First-principles data

- Ti4CuZn (P4/mmm), (110) surface, 4.1 Å film: r²SCAN vacuum work function 4.09 eV
- MnTiS4 (P2/m, monoclinic), two-dimensional structure, 1-layer: DFT-LDA vacuum work function 6.06 eV
- Ru5Zr4Y(110) surface (P4/mmm, tetragonal), 6.9 Å thick layer: GGA-PBEsol vacuum work function 4.29 eV
- Sn2Ga2In3(100) surface (C2/m, monoclinic), 10.2 Å thick layer: vdW-DF-C09 vacuum work function 3.93 eV
- ZnSrBa2, (110)-oriented film, thickness ≈ 8 Å, Ca substituted for the outermost Ba: vdW-DF2 vacuum work function 2.98 eV
- In8GaSn6 (R-3), (0001) surface, 12.7 Å film: DFT-LDA vacuum work function 4.03 eV
- SnCu2S3, (010)-oriented film, thickness t ≈ 11 Å (ordered-cell indices), O substitution at the outermost S sites: MS0 vacuum work function 4.54 eV
- BiMg5, (10-10)-oriented film, ~8 Å thick ({11-20} of the parent hexagonal lattice), outermost Mg replaced by In: HSEsol vacuum work function 3.88 eV